Computed values

Q: What does rev-vdW-DF2 give for the reaction SiCl4* → SiCl3* + Cl* on Ru/Si-terminated CsCl-type RuSi(110) precovered with 2.1 tmm per nm² (0.97 nm² cell, tmm: trimethylenemethane) (remark: DFT didn't follow the whole path)?
A: The length of the breaking Si-Cl bond in the transition state is 2.25 angstrom, the TS imaginary mode frequency with a frozen slab (absolute value) is 117 1/cm, the q_Bader(ads) at the TS is -0.33 e and the ZPE correction to the forward barrier is -0.03 eV.

Q: What does PBEsol on HSE06 geometries give for Pt incorporated on the Ga sublattice (Pt_Ga) in zinc-blende GaP (charge +1, spin 1, about Cs symmetry, nucleus: P with 1 Pt at 2.32 Å and 3 Ga at 2.37 to 2.41 Å, 2.32 Å from the atom with the most spin, mean of 2 alike) (remark: the ground state is unsure; the isotropic part lacks core polarization; in a test radical the isotropic part was over 25% off the all-electron value)?
A: The isotropic ³¹P hyperfine coupling constant is 50.9 MHz and the b(³¹P) (A∥ = a + 2b) is 24.0 MHz.

Q: What does r2SCAN+rVV10 on rescaled rev-vdW-DF2 geometries give for H substituting for one Ir atom at a depth of 0.8 Å in Si-terminated IrSi(011) (b < a < c, H sits off-centre in its vacancy, formation of the vacancy included) (remark: the same calculation in rev-vdW-DF2 missed its lab check on pure metals; metastable, as the impurity lies lower away from the site)?
A: The substitutional energy of H in place of Ir (H from ½ H2 gas, Ir to bulk Ir) is 1.24 eV and the segregation energy relative to the equivalent site 3.5 Å below the surface (negative if this site is favored) is -0.39 eV.

Q: What does r2SCAN+rVV10 give for a free-standing (011) film of 8 cation layers cut from polar orthorhombic (Pca21) Hf0.5Zr0.5O2 (polar axis c, Hf and Zr in alternate planes, with 3 HCl taken up on each face per 37 Å² cell) (remark: not checked against measurements; it may have no barrier to the lower form; some molecules are loosely bound and turn easily; sensitive to the arrangement of H; only metastable)?
A: The vacuum-level shift on going from the negatively to the positively polarised face is -0.62 eV.

Task: estimate the RPBE result for P diffusion along the coincidence interface of Ru(0001) with O-terminated α-quartz SiO2(0001) (matched at 13:4 surface cells, rotated by 13.9°, SiO2 strained by -0.9% and -0.9%) (remark: the same calculation in r2SCAN missed its lab check; an idealized interface).
Answer: substitutional P energy relative to the most stable P site there 0.34 eV, energy of substitutional P paired with an Ru-site vacancy, relative to the lowest-energy P state there 0.26 eV and excess energy of interstitial or interstitialcy P over the most favorable P state there 0.00 eV

Task: estimate the harmonic transition-state theory on r2SCAN+rVV10//rev-vdW-DF2 result for the reaction Hdmap* → dmap* + H* on Al-terminated Ni2Al3(10-11) (Hdmap: 1-dimethylamino-2-propanol, dmap: 1-dimethylamino-2-propoxide) (remark: the same calculation in rev-vdW-DF2 missed its lab check on barriers).
Answer: log10(k1/s⁻¹), forward step, T = 200 °C 11.4, log10(k1/s⁻¹), forward step, T = 300 °C 11.7, log10(k1/s⁻¹), forward step, T = 400 °C 11.9, log10 of the reverse rate coefficient in s⁻¹ per surface site at 300 °C, for unit coverages of the reacting species -4.6 and reactive sticking coefficient at 300 °C (log10) 0.0

Task: estimate the HSE06 on r2SCAN geometries result for an O atom (neighbours Ga at 1.85 Å (which has 4 O), Ga at 1.86 Å (5 O), Zn at 2.08 Å (4 O); 3.37 Å from the defect) at an O vacancy with one H 3.9 Å away (charge -1; as H on metal; the missing O was bonded to 1 In and 2 Ga; the metals nearest to the vacant site are In at 1.4 Å, Ga at 1.7 Å, Zn at 2.2 Å, Ga at 2.8 Å and Zn at 3.6 Å) in amorphous In-Ga-Zn oxide (In:Ga:Zn = 1:2:1) (remark: such values missed their lab check; a learned potential made the glass; metals trap two of the electrons, and in HSE06 such forms are almost never as stable as charge +1).
Answer: ¹⁷O C_Q 4.36 MHz and quadrupolar asymmetry parameter ηQ 0.60

Q: What does r2SCAN+rVV10 on r2SCAN geometries give for one impact of a neutral 25 eV Ar atom on Si(100)-(2×1)-H (one per dimer atom) with 6.8 Cl per nm² in place of H (normal incidence aimed 1.95 Å from Cl and 1.23 Å from Si, these being 1.9 Å above and 2.5 Å below the top respectively, slab at 0 K, at F_max on the projectile) (remark: not checked against measurements; one trajectory, not a mean)?
A: The potential energy relative to the slab at rest and the projectile at infinity is 13.83 eV.